First-principles data

| Crystal | Space group | System | Theory | Remark | Result | experimental value |
|---|---|---|---|---|---|---|
| Sr6CN2Te | P4/mmm | at 1.5 GPa | PBEsol | - | volume change -2.898 % | - |
| Sc3In2N5 | R-3m | ε_biax = +2.4% in the (0001) plane, all other strains zero | PBEsol | - | average nearest-neighbor distance 2.292 Å; minimum first-shell distance around N 2.272 Å; longest N bond length in the first coordination shell 2.352 Å | - |
| Cu6S5Se | P3m1 | - | MACE-MPA-0 (machine-learned potential) | - | lowest zone-center optical phonon frequency (negative if imaginary) 30.70 cm-1 | - |
| In2GaAs3 | I-4m2 | under biaxial strain of -1.5% in the (001) plane | PET-OMAD-S (machine-learned potential) | - | cell volume per atom 26.0 Å³/atom | - |
| NaHF2 | R-3m | -1.2% uniaxial strain along [0001] | PBEsol | - | static relative permittivity 4.2 | - |
| Nb2O5 | Pbam | - | PBE0@PBE | - | calculated minimum direct band gap 5.102 eV | Nb2O5 (orthorhombic, Pbam): band gap = 3.5 eV |
| SnMoS2Se2 | P3m1 | under biaxial strain of -1.6% in the (0001) plane | PBE+D3(BJ) | doubtful: the k-mesh, or the interpolation on it, may be too coarse | cell volume per atom 20.6 Å³/atom | - |
| Hf3P2S3 | P-62m | +2.4% axial strain in the [11-20] direction | r2SCAN+rVV10 | - | density of electronic states g(E) within roughly 0.2 eV on either side of the Fermi level 0.126 states/eV per atom | - |
| IrNi3Si4 | Pm | - | MACE-MPA-0 (machine-learned potential) | - | lowest zone-center optical phonon frequency (negative if imaginary) 107.3 cm-1 | - |
| Mg2HgSeTe2 | I-4m2 | - | HSE06@PBE | - | calculated E_gap 1.59 eV | - |
| Ba3WO6 | R-3 | - | r2SCAN | - | theoretical density 6.207 g/cm3; average nearest-neighbor distance 2.152 Å; lattice constant a 10.32 Å; unit cell dimension c 12.04 Å; average distance from the Ba site to its 6 nearest neighbors 2.668 Å | - |
| Ge2CdZnO4 | Cm | - | HSEsol | - | calculated minimum direct band gap 2.241 eV | - |
| Zr2Se3S | - | 2D sheet, under an in-plane biaxial strain of +1.5% | MS2 | - | calculated E_gap 1.00 eV | - |
| β-Si3N4 | - | +0.5% axial strain in the [0001] direction | PBE | - | average transverse strain -0.089 % | - |
| TaNb3C4 | C2/m | P = 1.5 GPa | PET-MAD-S 1.6 (machine-learned potential) | - | cell volume per atom 11.2 Å³/atom | - |
| Ga2TeS | Fmmm | - | r2SCAN | - | cell volume per atom 25.5 Å³/atom | - |